First-principles data

α-cristobalite SiO2 cut along the (101) plane and hydroxylated to 4.9 Q³ Si–OH groups per nm², etch step (*NH)(*O)2SiF + HF(g) + H2O(g) → (*NH)(*O)SiF2 + *OH + H2O(g) (HF breaking the Si-O back bond, with H2O as the proton's relay; NH in place of one of the site's O neighbours), A_cell = 1.63 nm²; HSE06-D3(BJ)//r2SCAN+rVV10 with a ωB97M-V cluster correction (remark: not checked against measurements; a better way to the gas may need less); desorption energy of the gaseous product: 0.70 eV